Simulation summary

Crystal	System	Method	Remark	Result
decomposition RhCl* ⟶ Rh* + Cl* over Al/Rh-terminated RhAl(110)	-	harmonic transition-state theory on r2SCAN+rVV10//rev-vdW-DF2	the same calculation in rev-vdW-DF2 missed its lab check on barriers	log10 of the forward rate constant in s⁻¹ (200 °C) 11.5; log10 of the forward rate constant in s⁻¹ (300 °C) 11.7; log10 of the forward rate constant in s⁻¹ (400 °C) 11.8; log10 of the backward rate constant in s⁻¹ (300 °C, per site at unit coverages) 10.9
(001)-oriented polar orthorhombic HfO₂ (space group Pca2_1) between short-circuited (0001)-oriented rhenium electrodes	8 cation layers, hexagonal close-packed Re strained into lattice match with the film, sharp-interface monodomain model, P relative to Fm-3m fluorite	TASK on r2SCAN+rVV10 geometries	the same calculation in r2SCAN+rVV10 missed its lab check; the electrode is strained by up to 5.3%; includes any change in the interface's bonding	change in the electron barrier on polarization switching (pointing away from the electrode minus toward it) -1.17 eV